First-principles data

An added Sb atom (bonded to 3 Si at 2.55 to 2.65 Å and 1 Hf at 3.34 Å; 0.3 Å into the Si from the interface) at a Si dangling bond (backed by three Si) with Sb in place of the Si (charge 0; 0.3 Å into the Si from the interface) in a stack of HfO2 on (001)-oriented Si was studied in PBEsol ΔSCF on HSE06 geometries (remark: atoms' shifts narrowly missed their lab check; one small model of the interface), where its difference of the Sb 3d binding energy from that of gaseous SbH3 (the solid's counted from the valence band maximum of Si, and the gas's from the vacuum level) equals -7.59 eV.